{"compound": "Mn3Ag2Cu5", "space_group": "P4/mmm", "method": "MACE-MPA-0 (machine-learned potential)", "stiffness matrix element C44 [GPa]": 74.87, "polycrystalline Poisson's ratio ν (Hill average)": 0.364, "isotropic aggregate V_P [km s⁻¹]": 4.189, "isotropic aggregate V_S [km s⁻¹]": 1.935, "Θ_D (elastic) [K]": 269.2}
{"compound": "AlInO3", "space_group": "R3c", "method": "MACE-MPA-0 (machine-learned potential)", "stiffness matrix element C44 [GPa]": 84.44}